{"formula": "gas-phase dissociative ionization e⁻ + Ru(acac)3 → Ru(acac)2 + acac⁺ (rearranged) + 2 e⁻", "case": "acac: acetylacetonato", "xc": "PBE0-D3(BJ)//ωB97X-D3(BJ)", "remark": "not checked against measurements", "thermochemical threshold at 0 K [eV]": 11.49}
{"formula": "InP", "sg": "F-43m", "case": "Fe substituting for In at an intrinsic stacking fault (ISF) on (111), charge 0", "xc": "r2SCAN (VASP)", "remark": "not checked against measurements", "E_seg at the site nearest the fault plane, negative for binding [eV]": 0.003, "segregation energy at the lowest-energy site near the fault (negative = bound) [eV]": -0.003, "change in the fault energy per 1% of sites (of the In sites, estimated for a dilute random solution) [mJ/m²]": -0.3}
{"formula": "InGaZnO4 in a low-density amorphous state at 4.75 g/cm³", "case": "In atom (bonded to 5 O; 3.35 Å from the defect) at an O vacancy (charge +2; the missing O was bonded to 1 In, 1 Ga and 1 Zn; nearest metals Ga at 2.1 Å, In at 2.5 Å, Zn at 2.5 Å, In at 3.3 Å and Ga at 3.4 Å)", "xc": "r2SCAN", "remark": "not checked against measurements; a learned potential made the glass; without the cell's charged background, about 0.2 eV higher per unit of positive charge; with the core hole its sign may differ", "initial-state In 1s core-level binding energy shift relative to the In average in the defect-free film [eV]": 0.34, "defect-induced initial-state shift in the In 1s binding energy of the same atom [eV]": 0.30}
{"formula": "AlMe3 adsorbed on α-cristobalite SiO2(101) with 4.9 Cl per nm²", "case": "coverage 0.61 per nm², intact", "xc": "CCSD(T)-corrected RPA+rSE//r2SCAN+rVV10", "remark": "not checked against measurements; counts from the monomer, though the vapour can be largely dimers; at best metastable, as a reacted form is lower in r2SCAN+rVV10", "adsorption energy (negative if bound) [eV]": -0.38}
{"formula": "gas-phase dissociative ionization e⁻ + AlH3(NEtMe2) → AlH3⁺ + NEtMe2 + 2 e⁻", "xc": "B2GP-PLYP-D3(BJ)//ωB97X-D3(BJ)", "remark": "not checked against measurements", "thermochemical threshold at 0 K [eV]": 11.67}
{"formula": "hexagonal La2O3", "sg": "P-3m1", "case": "vacancy of La, net spin 1 μB at charge -2 and 0 μB at charge -3", "xc": "HSE06", "remark": "one charge is never the lowest (negative U); such barriers missed their lab check, and real ones can be far lower", "electron capture barrier Eb (classical, CCD, initial charge state q = -2) [eV]": 0.90}
{"formula": "thermal ALD of Ir on Ir(111) using Ir(Me-amd)(CO)2 and H2O2", "case": "doses: 10 Pa for 2 s then 100 Pa for 10 s, with 5 s purges, Me-amd: N,N'-dimethylacetamidinate", "xc": "a mean-field microkinetic model on optB88-vdW//rev-vdW-DF2 (worse than guessing on published processes)", "remark": "this model missed its lab check; the model has no sink for the precursor's carbon, so any that stays limits growth; unlimited, CVD-like growth from an endless supply of gas, with solid C favoured; the outcome rests on a by-product's vapour pressure, which is very unsure", "net Ir GPC at 400 °C [atoms/nm²]": 410}
{"formula": "aqueous GeH3-SnH3 + HF2⁻ reaction (Ge–Sn cleavage, GeSn cluster model)", "case": "3 further explicit waters, etchant at 1 mol/L, direct path with no adduct", "xc": "r2SCAN-D4/SMD//B3LYP-D4", "remark": "this method missed its lab check", "Δ‡G at 25 °C (greatest increase from the reactants or any preceding local minimum) [kJ mol⁻¹]": 117.0, "log10 of the Eyring rate constant per bond (s⁻¹) at 25 °C and 1 M etchant": -7.7}
{"formula": "Si", "case": "F_i–As_Si complex, charge +1, spin 1/2, about Cs symmetry", "xc": "PBEsol on HSE06 geometries", "remark": "this charge is never the stable one; probably depends on the cell's size", "net spin magnetization summed over all As sites [electrons]": 0.04, "net spin magnetization summed over all F sites [electrons]": 0.02, "net spin magnetization summed over all Si sites [electrons]": 0.94}
{"formula": "N on Si's site with added H near the interface of HfO2/SiO2 on Si0.75Ge0.25(001) strained to Si", "case": "2.7 Å into the Si0.75Ge0.25 from interface 1, the upper (001) face of Si0.75Ge0.25 against SiO2", "xc": "r2SCAN", "remark": "one site in one model; not checked against measurements", "binding energy (positive if bound) relative to interstitial H 6.6 Å into the Si0.75Ge0.25 (Fermi level at the VBM of Si0.75Ge0.25) [eV]": 2.02, "binding energy (positive if bound) relative to interstitial H 6.6 Å into the Si0.75Ge0.25 (Fermi level at mid-gap of Si0.75Ge0.25) [eV]": 2.30, "binding energy (positive if bound) relative to interstitial H 6.6 Å into the Si0.75Ge0.25 (Fermi level at the CBM of Si0.75Ge0.25) [eV]": 1.80}
{"formula": "monoclinic (P21/c) HfO2 with Y on 6.25% of the cation sites, compensating vacancies on 1.56% of the O sites and uncompensated vacancies on 1.56% of the O sites", "case": "stress-free, one quasi-random Hf30Y2O62 cell", "xc": "LDA", "remark": "not checked against measurements", "εr^S (static, mean)": 17.7, "average high-frequency dielectric constant ε∞": 5.17, "minimum principal static dielectric constant (clamped, constant strain)": 14.7, "intermediate principal value of the clamped static dielectric tensor": 18.4, "largest principal static dielectric constant at fixed strain": 20.0}
{"formula": "reaction Ni(CH2CHCH2)(Cp)* → Ni(CH2CHCH2)* + (Cp)* on Si-terminated NiSi2(111)", "xc": "harmonic transition-state theory on r2SCAN+rVV10//rev-vdW-DF2", "remark": "the same calculation in rev-vdW-DF2 missed its lab check on barriers; DFT didn't follow the whole path", "log10 of the rate constant of the forward reaction in s⁻¹ at 200 °C": 7.0, "log10 of the rate constant of the forward reaction in s⁻¹ at 300 °C": 8.1, "log10 of the rate constant of the forward reaction in s⁻¹ at 400 °C": 8.8, "lg(k_rev/s⁻¹) at 300 °C, site-normalised, unit coverages": -3.7, "log10 of the reactive sticking coefficient at 300 °C": 0.0}
{"formula": "hydroxylated m-HfO2(-111) with 2.3 terminal and 2.3 bridging OH groups per nm²", "case": "reaction O-H* + Hf(MeCp)2Me(OMe) → O-Hf(MeCp)2Me* + MeOH (first ligand exchange), 1.31 nm² cell", "xc": "r2SCAN+rVV10", "remark": "this method missed its lab check on barriers; a lower path may exist", "barrier height referenced to the adsorbed state [eV]": 0.61, "ETS relative to separated reactants [eV]": -0.98, "Ea,rev (from an intermediate) [eV]": 0.37, "Ea,overall incl. desorption (largest energy increase from any state to a later one) [eV]": 0.61}
{"formula": "dissociative electron capture by Zr(OH)4 in the gas phase giving Zr(OH)3 + OH⁻", "xc": "B2GP-PLYP-D3(BJ)//ωB97X-D3(BJ)", "remark": "not checked against measurements", "thermochemical threshold at 0 K [eV]": 3.66}
{"formula": "amorphous TiO2 with 4.1 OH per nm²", "case": "reaction [C6H6N]* + MoO2Cl2 → Cl* + [C6H6N]MoO2Cl at a full inhibitor layer of aniline (bound by aniline + OH* → C6H6N* + H2O; 2.7 per nm²), 1.46 nm² cell", "xc": "rev-vdW-DF2//r2SCAN+rVV10", "remark": "not checked against measurements; an unconfirmed saddle; one patch of a glass that a learned potential made", "ETS relative to the separated reactants [eV]": -0.35, "surface reaction barrier starting from the adsorbed state [eV]": 0.84}
{"formula": "polar Pca2₁ phase of ZrO2 with 12.5 cat.% In and 12.5 cat.% Nb", "case": "stress-free, one quasi-random Zr24In4Nb4O64 cell, lowest unconstrained path found for polarization reversal in 32 formula units", "xc": "r2SCAN+rVV10", "volume per cation site at the transition state [Å3]": 34.10, "calculated E_gap (at the transition state) [eV]": 3.68}
{"formula": "adatom of H on free-standing puckered monolayer GeSe", "xc": "dielectric-dependent range-separated hybrid r2SCAN", "remark": "such values missed their lab check", "ε(+/-) − Ev [eV]": 1.34, "Ec − ε(+/-) [eV]": 1.31, "vacuum-aligned ε(+1/-1) [eV]": -4.17}
{"formula": "single Mg atom inserted into an amorphous SiN:H network with 20 at.% H", "case": "charge +2, Fermi level at mid-gap, mean over cells' lowest sites", "xc": "r2SCAN", "remark": "not checked against measurements; the glass is a bond-switching model; the guest binds to a flaw of the glass in some cells", "insertion energy relative to bulk Mg [eV]": 0.30, "solution energy with a gas-phase Mg atom as reference [eV]": -1.41}
{"formula": "a Se vacancy with added F near the interface of amorphous HfO2 on monolayer WSe2", "case": "1.6 Å into the monolayer WSe2 from interface 1", "xc": "HSE06+D3(BJ)", "remark": "one site in one model; one charge is only metastable; includes a wider rearrangement of the stack; its depth differs with its charge; this method missed its lab check", "Et − EV (0/-1, ML WSe2) [eV]": -0.26}
{"formula": "cleavage of CCCC* into 2 C2* on Si-terminated WSi2(112) in its tetragonal phase", "xc": "r2SCAN+rVV10//rev-vdW-DF2", "remark": "the same calculation in rev-vdW-DF2 missed its lab check; the saddle has no imaginary mode on a rigid slab; the surface itself rearranges", "activation energy from the adsorbed reactant [eV]": 1.94}
{"formula": "breakdown of CHC(C)O already adsorbed on rhodium (211) into CCO* and CH*", "xc": "harmonic transition-state theory on optB88-vdW//rev-vdW-DF2", "remark": "the same calculation in rev-vdW-DF2 missed its lab check on barriers", "log10 of the rate constant of the forward reaction in s⁻¹ at 200 °C": 3.0, "log10 of the rate constant of the forward reaction in s⁻¹ at 300 °C": 4.9, "log10 of the rate constant of the forward reaction in s⁻¹ at 400 °C": 6.2, "lg(k_rev/s⁻¹) at 300 °C, site-normalised, unit coverages": 0.8}
{"formula": "an isolated pair of neutral K atoms", "case": "lowest electronic state found, relative to the separate atoms", "xc": "scalar-relativistic Hartree-Fock", "remark": "not checked against measurements", "V(r = 1.8 Å) [eV]": 9.213, "V(r = 2 Å) [eV]": 5.209, "V(r = 2.2 Å) [eV]": 3.125, "V(r = 2.4 Å) [eV]": 2.008, "V(r = 2.6 Å) [eV]": 1.366, "V(r = 2.8 Å) [eV]": 0.957}
{"formula": "gaseous PdCl", "case": "name: palladium monochloride", "xc": "binary-encounter-Bethe (BEB) theory on Hartree-Fock orbitals with an ωB97M-V threshold", "remark": "not checked against measurements; Hartree-Fock's electronic state may differ from DFT's", "Maxwellian-averaged ionization rate coefficient at an electron temperature of 2 eV [m³/s]": 3.5e-16, "Maxwellian-averaged ionization rate coefficient at an electron temperature of 3 eV [m³/s]": 2.6e-15, "Maxwellian-averaged ionization rate coefficient at an electron temperature of 5 eV [m³/s]": 1.5e-14, "Maxwellian-averaged ionization rate coefficient at an electron temperature of 10 eV [m³/s]": 7.1e-14}
{"formula": "bare (111)-oriented copper surface", "case": "ordered monolayer of the carboxylic acid C12H22O2 (R-COOH → RCOO* + ½ H2, R = undec-10-enyl), 5.21 molecules per nm², 2 per cell", "xc": "BEEF-vdW on rev-vdW-DF2 geometries", "remark": "this kind of calculation missed its lab check; such changes were mostly too negative", "change in work function after coating (Δφ) [eV]": -0.48}